A15 Mo3Os [Pm-3n]
functional: r2SCAN
superconducting Tc (mu* = 0.10): 19 K
superconducting Tc (mu* = 0.16): 15 K

Sb₂OSe₂ [C2/m, No. 12]
functional: HSE06 + SOC
Seebeck coefficient at zero doping and 900 K with 1/τ(E) ∝ DOS(E): -819 μV/K